H/Ge(110) at a coverage of one H on every top-layer Ge atom, etch step (*Ge)(*GeH)2GeH + HF(g) → (*Ge)(*GeH)GeHF + *GeH2 (HF breaking the Ge-Ge chain bond), 1.36 nm² supercell by r²SCAN+rVV10 -> Ge-F distance at the transition state (a bond that the reaction forms) 2.07 Å, Ge-H distance at the transition state (a bond that the reaction forms) 1.85 Å, scissile F–H bond length in the transition structure 1.09 angstrom, TS bond distance of the Ge–Ge bond cleaved in the reaction 3.20 angstrom, lower bound for the imaginary wavenumber at the transition state 409 1/cm
gas-phase reaction TeHMe → Te + CH4 by transition-state theory on ωB97M-V//PBE0-D3(BJ) (remark: not checked against measurements; the products need a change of spin) -> log10[k∞(200 °C)/s⁻¹] -5.6, log10[k∞(300 °C)/s⁻¹] -2.3, log10[k∞(400 °C)/s⁻¹] 0.0
4H-SiC (space group P6_3mc, hexagonal), point defect O_C, site 2b, first coordination shell 4 × Si, average site–Si distance 1.88 Å by r²SCAN with HSE06 band edges (remark: a further charge may be stable) -> max. stable charge state q 2 e, lowest value of q among the stable charge states 0.00 e
gas-phase dissociative electron attachment e⁻ + 2-C4F6 → CF3CCCF2 + F⁻, parent molecule: hexafluoro-2-butyne by r²SCAN-D4//ωB97X-D3(BJ) (remark: not checked against measurements) -> minimum energy thermochemically required for the reaction at 0 K 1.34 eV